First-principles data

compound & symmetry & system & theory & PBE energy above the lower-lying structure in the trial's report [meV per atom] \\
\hline
tetragonal Ba1 Ir2 P2 & I4/mmm, tetragonal & compare: structure & PBE against the same structure & 27 \\